Simulation summary

With Boltzmann equation in PET-OMAD, on a structure that the potential relaxed and DFT didn't, we obtain for Rb3CuTiSe4 (P2/c) (temperature: 200) a coherence fraction κC/κL at 200 K (MLIP, BTE) of 38 %, a relative contribution of four-phonon processes to the scattering of heat-carrying modes at 200 K, from the Boltzmann transport equation with a machine-learned potential of 16 % and a thermal-conductivity-weighted median phonon mean free path at 200 K from the BTE with a machine-learning interatomic potential of 2.5 nm.

With r2SCAN+rVV10, we obtain for RbAlSiTe4 (I222, no. 23) an E_f of -0.60 eV per atom.

With r2SCAN meta-GGA, we obtain for K3Be2(N3)N2 (Aea2) a high-frequency relative permittivity of 3.42, a minimum optical vibrational frequency of 75 1/cm, a maximum zone-center phonon frequency with LO-TO splitting of 2149 1/cm and a dielectric factor 1/ε∞ − 1/ε0 in the Fröhlich coupling of 0.143.

Calculations on KLiSiAs2 (I-4m2, no. 119) with r2SCAN with independent particles and r2SCAN's gap yield an electronic contribution to the relative permittivity at the independent-particle level of 9.80 and a polarization anisotropy of the absorption onset of 0.37 eV.

Calculations on Pb3HfSiS7 (P6_3, no. 173) (temperature: 300) with Boltzmann equation in r2SCAN+rVV10 yield an average lattice thermal conductivity at 300 K from the Boltzmann transport equation with r2SCAN of 0.67 W/(m K), a lattice thermal conductivity along the least conductive direction at 300 K (BTE, r2SCAN) of 0.45 W/(m K), a r2SCAN Boltzmann-transport lattice thermal conductivity anisotropy (highest/lowest direction) at 300 K of 2.45, a r2SCAN+vdW average phonon linewidth-to-frequency ratio at 300 K of 5.8 % and a relative coherence contribution to the lattice thermal conductivity at 300 K (dispersion-corrected r2SCAN) of 38 %.

Calculations on CaBeSi (P6_3/mmc, no. 194) with r2SCAN+rVV10 yield a V/N of 18.9 A^3/atom.

With r2SCAN meta-GGA, we obtain for BaO (P63/mmc) a calculated smallest valence-to-conduction band separation at the same k-point of 2.53 eV. Experiment gives BaO (NaCl type, Fm-3m) a smallest direct gap of 3.98 eV (single crystal, 2 K, direct gap at X point).

With r2SCAN meta-GGA, we obtain for La2BiTe (R-3m) an E_f of -1.59 eV per atom.